First-principles data

We ran DFT-r2SCAN on ZnCdO2 (P4/mmm) and found that its cell volume per atom is 11.6 Å³ per atom.
We ran PBE+D3(BJ) on Si2Bi2O (I4/mmm) (pressure: 1 GPa) and found that its density of states within about 0.2 eV of the Fermi energy is 0.361 states/eV per atom.
We ran PBE+U on GdYMnSe4 (P21) and found that its net magnetization is 0.00 μB per atom.
We ran SevenNet-0 (machine-learned potential) on TiWC (P3m1) (-1% biaxial strain in the (10-10) plane) and found that its E(ε) − E(0) is 3.303 meV atom⁻¹ and its average in-plane stress (tensile positive) is -4.092 GPa.
When Zr2TiNiSi4 (Pm) (-1% biaxial strain in the (010) plane) is calculated with DFT-PBEsol, the density of states within about 0.2 eV of the Fermi energy is 0.533 states/eV per atom, the E(ε) − E(0) is 2.334 meV atom⁻¹ and the average in-plane stress (tensile positive) is -2.244 GPa.
When MgZn2O3 (Imm2) is calculated with DFT (LDA), the length of lattice vector a is 3.203 angstrom, the lattice constant b is 9.566 angstrom, the unit-cell edge length c is 4.482 angstrom, the theoretical density is 4.912 g cm⁻³ and the average nearest-neighbour interatomic distance is 1.948 angstrom.
We ran DFT-PBE on La2ScRuO6 (P4/mmm) (pressure: 6 GPa) and found that its density of states within about 0.2 eV of the Fermi energy is 0.307 states/eV per atom and its spin polarisation in the vicinity of the Fermi level is -28.40 %.
When Ta2O5 (Pbam) (+2.4% biaxial strain in the (010) plane) is calculated with DFT (LDA), the CBM effective mass is 0.67 m₀.
When tetragonal CsO2 (I4/mmm) is calculated with SevenNet-l3i5 (machine-learned potential), the lowest zone-center optical phonon frequency (negative if imaginary) is 102.9 cm^-1.
When W2ReO9 (Cmmm) (ε_[100] = +1.5%, uniaxial) is calculated with DFT-PBE (remark: doubtful), the density of states within about 0.4 eV of the Fermi energy is 0.155 states/eV per atom.
When MnPS3 (C2/m) (+1.5% uniaxial strain along [010]) is calculated with DFT (LDA) (remark: doubtful), the directionally averaged hole effective mass (harmonic mean) is 1.054 m₀.
We ran DFT-r2SCAN on BAl6PAs6 (Imm2) and found that its directionally averaged hole effective mass (harmonic mean) is 0.301 m₀.
When NbTiGe2 (Cmmm) is calculated with vdW-DF-C09, the density of states within about 0.2 eV of the Fermi energy is 0.523 states/eV per atom and the avg. Fermi velocity v_F is 4.095 10⁵ m/s.
Experiment gives Al (phase not stated) a band gap of 0 eV (a metal, no gap). We ran LDA (VWN) on dhcp aluminum (P63/mmc starting geometry) and found that its computed energy gap is 0.00 eV.
We ran DFT (LDA) on rhombohedral bismuth (pressure: 4.5 GPa) (remark: doubtful) and found that its density of states within about 0.2 eV of the Fermi energy is 0.067 states/eV per atom.
We ran DFT-PBEsol on WVSe4 (P-6m2) and found that its net magnetization is 0.14 μB per atom.